Sn₄GeTe₅ [R3̄m]
functional: optB88-vdW
volume per atom: 33 A^3/atom

Y₅Ge₂O₁₂ [C2/m]
functional: SOGGA
volume per atom: 12 A^3/atom